{"compound": "Ti3HfCN3", "space_group": "Amm2, no. 38", "system": "Zr_Ti center (next to 1 C and 5 N), x_Zr = 16.7%", "method": "r²SCAN+SOC", "near-Fermi-level density of states (DOS, window half-width ≈ 0.4 eV) [states/eV per atom]": 0.341}
{"compound": "HfZrGe2As2", "space_group": "P4mm, no. 99", "system": "Sb_As center (5-fold site), 1/8 substitution", "method": "BLYP", "near-Fermi-level density of states (DOS, window half-width ≈ 0.4 eV) [states/eV per atom]": 0.346}
{"compound": "MoRh6Sn", "space_group": "P4/mmm, no. 123", "method": "DFT-PBEsol", "near-Fermi-level density of states (DOS, window half-width ≈ 0.4 eV) [states/eV per atom]": 0.718}
{"compound": "PtTa2S2Se4", "system": "P_Se center (3-fold site) in a sheet, x_P = 8.33%", "method": "DFT-r2SCAN", "near-Fermi-level density of states (DOS, window half-width ≈ 0.4 eV) [states/eV per atom]": 0.157}
{"compound": "La2Au3GaAl4", "space_group": "P-4m2, no. 115", "system": "Sn_Al center (site 2 of 3), x_Sn = 12.5%", "method": "HSEsol", "near-Fermi-level density of states (DOS, window half-width ≈ 0.4 eV) [states/eV per atom]": 0.345}
{"compound": "Mg5Sc4", "space_group": "I4/mmm", "method": "DFT-r2SCAN", "remark": "doubtful: the average over energy may be far from the value at the Fermi level itself, and can even change the other way", "near-Fermi-level density of states (DOS, window half-width ≈ 0.4 eV) [states/eV per atom]": 0.914}
{"compound": "Hf4S4SeTe3", "space_group": "P3m1, no. 156", "system": "Br_S center (site 2 of 4), 1/12 substitution", "method": "rVV10", "near-Fermi-level density of states (DOS, window half-width ≈ 0.4 eV) [states/eV per atom]": 0.339}
{"compound": "L12 VRh3", "system": "Fe_V center, x_Fe = 12.5%", "method": "LDA+SOC", "near-Fermi-level density of states (DOS, window half-width ≈ 0.4 eV) [states/eV per atom]": 0.835, "total spin magnetic moment of the cell [Bohr magnetons]": 4.006, "largest local spin magnetic moment μ_spin [Bohr magnetons]": 2.947, "largest magnitude of the atomic orbital moment μ_L [Bohr magnetons]": 0.064}
{"compound": "Sr4Cu15AgAs8", "space_group": "Cm", "method": "DFT (LDA)", "near-Fermi-level density of states (DOS, window half-width ≈ 0.4 eV) [states/eV per atom]": 0.250}
{"compound": "D022 niobium trialuminide", "system": "vanadium at the Al position (site 2 of 2), 1/27 substitution", "method": "DFT-HSE06", "near-Fermi-level density of states (DOS, window half-width ≈ 0.4 eV) [states/eV per atom]": 0.144, "spin polarization P close to the Fermi level [%]": 41.89, "total spin magnetic moment of the cell [Bohr magnetons]": 1.83, "largest local spin magnetic moment μ_spin [Bohr magnetons]": 2.121}
{"compound": "PdAu3", "space_group": "Pmm2, no. 25", "system": "neutral H_i center, 32-atom supercell", "method": "DFT-r2SCAN", "near-Fermi-level density of states (DOS, window half-width ≈ 0.4 eV) [states/eV per atom]": 0.311}
{"compound": "MgLaCuZn", "space_group": "F-43m, no. 216", "system": "Ca_Mg center, 1/8 substitution", "method": "r²SCAN+SOC", "near-Fermi-level density of states (DOS, window half-width ≈ 0.4 eV) [states/eV per atom]": 0.531}
{"compound": "Ta2NiAl3", "space_group": "R-3m", "system": "Ag substituting for Ni, 1 in 4", "method": "AM05", "near-Fermi-level density of states (DOS, window half-width ≈ 0.4 eV) [states/eV per atom]": 0.491}
{"compound": "Au5In8Sb2", "space_group": "Cm", "method": "rev-vdW-DF2", "near-Fermi-level density of states (DOS, window half-width ≈ 0.4 eV) [states/eV per atom]": 0.350}
{"compound": "SnPtS3Te", "space_group": "Cm, no. 8", "system": "P_Te center (site 1 of 2), 1/4 substitution", "method": "HSE06+D3(BJ)", "near-Fermi-level density of states (DOS, window half-width ≈ 0.4 eV) [states/eV per atom]": 0.130}
{"compound": "güggenite (MgCu2O3)", "method": "DFT-PBEsol", "near-Fermi-level density of states (DOS, window half-width ≈ 0.4 eV) [states/eV per atom]": 0.352}